Be3Zr2O7 (P-421m, no. 113) | DFT-r2SCAN | density 4.84 g/cm³ | energy above competing phases 111 meV/atom | cohesive energy 6.80 eV/atom
Y5Ni2 (C2/c, no. 15) | DFT-r2SCAN | density 5.19 g/cm³ | energy above competing phases 6 meV/atom | cohesive energy 4.50 eV/atom | states at Fermi level 1.13 per eV per atom